First-principles data

- TlNa2As (P21/m), substitutional Li on the Na site (next to 4 As, 5 Na and 3 Tl), 1 in 24: r2SCAN meta-GGA ΔE_sub -0.16 eV